Computed values

Crystal	Symmetry	System	Theory	Remark	Result
CH3O adsorbed on Al-terminated γ-TiAl(110)	-	-	RPBE//rev-vdW-DF2	the same calculation in rev-vdW-DF2 missed its lab check	formation energy relative to CH4(g), H2O(g) and H2(g) 0.47 eV
C2H5/Ni(111)	-	-	RPBE//rev-vdW-DF2	the same calculation in rev-vdW-DF2 missed its lab check	energy of formation from CH4(g) and H2(g) 1.97 eV
CoCp adsorbed on Al/Co-terminated CoAl(110)	-	-	rev-vdW-DF2	this method missed its lab check	formation energy relative to Co(s), CH4(g) and H2(g) 4.89 eV
CH3N(C)CH/Rh(111)	-	-	RPBE//rev-vdW-DF2	the same calculation in rev-vdW-DF2 missed its lab check	formation energy relative to CH4(g), NH3(g) and H2(g) 4.84 eV
BHCl adsorbed on Ir(111)	-	-	optB88-vdW//rev-vdW-DF2	the same calculation in rev-vdW-DF2 missed its lab check	formation energy relative to BH3(g), HCl(g) and H2(g) -2.45 eV
Cl_O in amorphous Ga-Zn oxide (Ga:Zn = 1:1)	-	site: O, original coordination: 2 Ga (1.83, 1.88 Å) + 1 Zn (1.99 Å), Fermi level: CBM, reference states: ½Cl2 and ½O2	DD-PBE0	a learned potential made the glass; not checked against measurements; one site in one model; includes a lasting rearrangement of the glass	defect formation energy, q = +1 3.19 eV
Mo(CO)5/Mo(321)	-	-	rev-vdW-DF2	this method missed its lab check	formation energy (reference phases: Mo(s), CH4(g), H2O(g), H2(g)) 4.45 eV
an interstitial O2 molecule in amorphous In-Ga oxide (In:Ga = 1:5)	-	at a site beside a void where it rests at charge 0 as a triplet O2 molecule, with O bonded to no metal, and O bonded to no metal, Fermi level at the conduction band minimum, against O2 gas	HSE06 (relaxed in HSE06)	a learned potential made the glass; not checked against measurements, and a related check on crystals missed; without dispersion; one site in one model	defect formation energy, q = 0 0.92 eV; defect formation energy, q = -1 -0.18 eV
CH3C(C)C(C)CH3/Ru(10-11)	-	-	RPBE//rev-vdW-DF2	the same calculation in rev-vdW-DF2 missed its lab check	energy of formation from CH4(g) and H2(g) 5.70 eV
Zn(acac) adsorbed on Co(0001)	-	acac: acetylacetonate	rev-vdW-DF2	this method missed its lab check; some starts fell apart, so it may be short-lived	formation energy (reference phases: Zn(s), CH4(g), H2O(g), H2(g)) 3.89 eV
F on O's site in amorphous InGaZnO4 (cooled at 270 K/ps)	-	at an O site originally bonded to Ga at 1.88 Å, Ga at 1.91 Å, Zn at 2.09 Å, In at 2.28 Å, Fermi level at the conduction band minimum, against ½F2 and ½O2	DFT (r2SCAN)	a learned potential made the glass; not checked against measurements; one site in one model; may include the glass's own relaxation; the ion has left its site, so it's more like an interstitial near a neutral vacancy; includes a lasting rearrangement of the glass	defect formation energy, q = -1 0.82 eV
CH3CH2CH2 adsorbed on Ni-terminated δ-Ni2Si(100) (axes b < a < c)	-	-	r²SCAN+rVV10//rev-vdW-DF2	the same calculation in rev-vdW-DF2 missed its lab check	energy of formation from CH4(g) and H2(g) 1.53 eV
interstitial O2 molecule in a-GaZnO with Ga:Zn = 1:2	-	at a site next to a void, relaxing in charge state 0 to triplet O2 with one O not bonded to any metal and the other bonded to Zn at 2.48 Å, Fermi level at the CBM, relative to O2 gas	DD-PBE0	a learned potential made the glass; not checked against measurements, and a related check on crystals missed; without dispersion; one site in one model; includes a lasting rearrangement of the glass	defect formation energy, q = 0 0.30 eV; defect formation energy, q = -2 -2.13 eV
O_i in a-In-Ga-Zn-O (In:Ga:Zn = 1:1:4)	-	at a site where it rests at charge 0 as a peroxide ion, with O bonded to Zn at 2.00 Å, In at 2.23 Å, and O bonded to Zn at 1.97 Å, Zn at 1.98 Å, Fermi level at the conduction band minimum, against ½O2	DD-PBE0	a learned potential made the glass; not checked against measurements, and a related check on crystals missed; a single hole may be bound too weakly; one site in one model; includes a lasting rearrangement of the glass; a lower form of another sort isn't counted	defect formation energy, q = -1 -0.36 eV
Ru(Me-amd)(CO)2 adsorbed on Al-terminated RuAl(100)	-	Me-amd: N,N'-dimethylacetamidinate	RPBE//rev-vdW-DF2	the same calculation in rev-vdW-DF2 missed its lab check; some starts fell apart, so it may be short-lived	energy of formation from Ru(s), CH4(g), NH3(g), H2O(g) and H2(g) 7.91 eV
Ge vacancy near the interface of coherently strained Si0.75Ge0.25 on a Si(001) substrate	-	2.1 Å into the Si0.75Ge0.25 from interface 1, at a site bonded to 4 Si, Fermi level at the VBM of Si0.75Ge0.25, against Ge	HISS	one site in one model; a nearby site is lower; a lower state of another sort isn't counted; not checked against measurements	formation energy (q = +2) 4.71 eV; formation energy (q = +1) 4.60 eV; formation energy (q = 0) 4.72 eV; formation energy (q = -1) 5.37 eV
F_O in amorphous In-Ga oxide (In:Ga = 2:1)	-	averaged over 4 sites with the defect anion coordinated by 2 In and 1 Ga, E_F at the CBM, referenced to ½F2 and ½O2	hybrid DFT (HSE06)	a learned potential made the glass; not checked against measurements; some of its traps are shallow in r2SCAN, and may ionise in a larger cell	defect formation energy, q = -1 1.26 eV
hexagonal WC (tungsten monocarbide)	P-6m2, No. 187	neutral vacant W site, chemical potentials bounded by the elemental phases or spontaneous vacancy formation, competing compounds not considered	DFT (r2SCAN)	not checked against measurements	W-rich formation energy 6.50 eV; C-rich formation energy 6.04 eV
SiHCl* on tetragonal MoSi2(110) (Mo/Si termination)	-	-	RPBE//rev-vdW-DF2	the same calculation in rev-vdW-DF2 missed its lab check; some starts fell apart, so it may be short-lived	formation energy relative to SiH4(g), HCl(g) and H2(g) -1.28 eV
SiI2OH adsorbed on Si-terminated t-WSi2(112)	-	-	optB88-vdW//rev-vdW-DF2	the same calculation in rev-vdW-DF2 missed its lab check; some starts fell apart, so it may be short-lived	E_f (vs. H2O(g), SiH4(g), HI(g), H2(g)) -3.69 eV
Cp adsorbed on Sc/Si-terminated ScSi(010) (axes c < a < b)	-	-	RPBE//rev-vdW-DF2	the same calculation in rev-vdW-DF2 missed its lab check	energy of formation from CH4(g) and H2(g) 5.32 eV
CH3CH(CH2)NC(CH3)NC(CH2)CH2/Cu(111)	-	-	RPBE//rev-vdW-DF2	the same calculation in rev-vdW-DF2 missed its lab check	formation energy relative to CH4(g), NH3(g) and H2(g) 12.00 eV
interstitial Cl in amorphous In-Ga-Zn oxide (In:Ga:Zn = 5:1:6)	-	at a site where it rests at charge -1 as a chloride ion, with Cl bonded to Zn at 2.32 Å, Zn at 2.38 Å, In at 2.97 Å, Fermi level at the conduction band minimum, against ½Cl2	DD-PBE0	a learned potential made the glass; not checked against measurements; one site in one model	defect formation energy, q = -1 -0.84 eV
defect of charge +2 consisting of holes self-trapped as a peroxide in an amorphous oxide of indium, gallium and zinc in the atomic ratio 4:2:3	-	no more than a few Å from an O site at the VB top that originally had one Zn–O bond of 1.91 Å and In–O bonds of 2.11 and 2.12 Å, Fermi level at E_c, defect-free film taken as zero	HISS	a learned potential made the glass; not checked against measurements, and a related check on crystals missed; one site in one model	defect formation energy, q = +2 4.05 eV
Cl_i in a-In-Ga-Zn-O (In:Ga:Zn = 5:1:3)	-	at a site where it rests at charge -1 as a chloride ion, with Cl bonded to In at 2.38 Å, Zn at 2.50 Å, Ga at 2.67 Å, Fermi level at the conduction band minimum, against ½Cl2	hybrid DFT (HSE06)	a learned potential made the glass; not checked against measurements; one site in one model	defect formation energy, q = -1 -0.43 eV
CH3O adsorbed on the Mo/N-terminated (001) surface of β-Mo2N	-	-	RPBE//rev-vdW-DF2	the same calculation in rev-vdW-DF2 missed its lab check	formation energy relative to CH4(g), H2O(g) and H2(g) 0.66 eV
F_O in amorphous In-Ga-Zn-O (In:Ga:Zn = 1:3:2)	-	site-averaged, E_F at the CBM, relative to ½F2 and ½O2	hybrid DFT (HSE06)	a learned potential made the glass; not checked against measurements	defect formation energy, q = +1 -0.19 eV
cyclo[CH2CH2CHCHCH] adsorbed on Ni/Si-terminated NiSi(010) (axes b < a < c)	-	-	rev-vdW-DF2	this method missed its lab check	energy of formation from CH4(g) and H2(g) 3.61 eV
WO(CH3)F3/W(110)	-	-	r²SCAN+rVV10//rev-vdW-DF2	the same calculation in rev-vdW-DF2 missed its lab check; some starts fell apart, so it may be short-lived	energy of formation from W(s), CH4(g), HF(g), H2O(g) and H2(g) -4.25 eV
Al(Me-amd)I adsorbed on Al/Rh-terminated RhAl(110)	-	Me-amd: N,N'-dimethylacetamidinate	rev-vdW-DF2	this method missed its lab check; a pose with a barely broken bond is lower; some starts fell apart, so it may be short-lived	energy of formation from Al(s), CH4(g), NH3(g), HI(g) and H2(g) -0.01 eV
adsorbed CHCC on ε-TaN(10-11) (N termination)	-	-	optB88-vdW//rev-vdW-DF2	the same calculation in rev-vdW-DF2 missed its lab check	energy of formation from CH4(g) and H2(g) 3.26 eV
N_O in amorphous In-Ga-Zn-O (In:Ga:Zn = 1:2:1)	-	site-averaged, E_F at the CBM, relative to ½N2 and ½O2	DFT (r2SCAN)	a learned potential made the glass; not checked against measurements, and a related check on crystals missed; a single hole may be bound too weakly	defect formation energy, q = 0 4.51 eV